Calculated properties

| Compound | Space group | Theory | Result |
|---|---|---|---|
| intermetallic Nb<sub>2</sub>Mn<sub>3</sub>Pt<sub>4</sub> | C2/m | DFT (r2SCAN) | electrons per atom (filled shells, Nb 4d) 4.3; band centre from the Fermi level (filled shells, Nb 4d) -2.83 eV; electrons per atom (filled shells, Mn 3d) 5.6; band centre from the Fermi level (filled shells, Mn 3d) -2.89 eV; electrons per atom (filled shells, Pt 5d) 8.9; band centre from the Fermi level (filled shells, Pt 5d) -3.99 eV |
| intermetallic Ca<sub>2</sub>PdZn<sub>2</sub> | C2/c | DFT (r2SCAN) | quadrupole coupling size (Pd) 21.6 MHz; highest NQR line (Pd) 6.23 MHz; field gradient Vzz (Zn) 5.40 ×10²¹ V/m²; field gradient's asymmetry (Zn) 0.44; quadrupole coupling size (Zn) 15.9 MHz; highest NQR line (Zn) 4.62 MHz |
| C3H9Br2N | P21/c | r²SCAN+rVV10 | mean Bader charge (C) 0.17 e; mean Bader charge (H) 0.17 e; mean Bader charge (N) -1.12 e; mean Bader charge (Br) -0.45 e |
| intermetallic Co<sub>2</sub>Ni<sub>3</sub>Ir | Cmmm | DFT (r2SCAN) | formation energy -0.01 eV/atom |
| sodium tin phosphide Na<sub>8</sub>SnP<sub>4</sub> | Fd-3m | DFT (r2SCAN) | distance to the next valence band 0.00 eV |
| cesium sodium thallium fluoride Cs<sub>2</sub>NaTlF<sub>6</sub> | Fm-3m | DFT (r2SCAN) | shear modulus 21.1 GPa; Young's modulus 53.7 GPa; Poisson ratio 0.27; density 5.55 g/cm³; hydrostatic bulk modulus 39.4 GPa; universal anisotropy index 0.00 |
| intermetallic CaEuPd<sub>4</sub>Tl<sub>2</sub> | P-6m2 | DFT (r2SCAN) | electrons per atom (filled shells, Tl 6s) 1.4; band centre from the Fermi level (filled shells, Tl 6s) -7.03 eV; electrons per atom (filled shells, Tl 6p) 2.0; band centre from the Fermi level (filled shells, Tl 6p) -2.68 eV |
| SrCa2(PO4)2 | R-3m | hybrid DFT (HSE06) | calculated least direct gap 7.45 eV; calculated band gap with spin-orbit coupling 7.44 eV |
| CrZn12 | I4/mmm | DFT (r2SCAN) | formation energy 0.04 eV/atom |
| Mg1 O3 Po1 | Pnma | DFT (r2SCAN) | mean electron effective mass 0.66 m_e |
| intermetallic Ni<sub>8</sub>Rh<sub>6</sub>Zn | P-1 | DFT (r2SCAN) | nearest neighbours (Ni–Rh) 2.50 Å; nearest neighbours (Ni–Ni) 2.54 Å; nearest neighbours (Rh–Zn) 2.58 Å |
| Mn1 O8 Pb2 Sb1 | C2/m | DFT (r2SCAN) | largest spin moment within a sphere 3.26 μB |
| SrZnMnSe3 | Cmcm | DFT (r2SCAN) | quadrupole coupling size (Zn) 6.79 MHz; highest NQR line (Zn) 1.80 MHz; field gradient Vzz (Mn) 1.78 ×10²¹ V/m²; field gradient's asymmetry (Mn) 0.16; quadrupole coupling size (Mn) 14.2 MHz; highest NQR line (Mn) 4.24 MHz |
| As2 S1 Y3 | Immm | DFT (r2SCAN) | band centre from the Fermi level (filled shells, S 3p) -5.09 eV |
| CoGe2 | I4/mcm | DFT (r2SCAN) | net magnetic moment 0.00 μB/atom |
| CsIrS2 | #166 | DFT (r2SCAN) | electron mass (in the ab plane) 0.39 m_e; electron mass (along c) 0.64 m_e |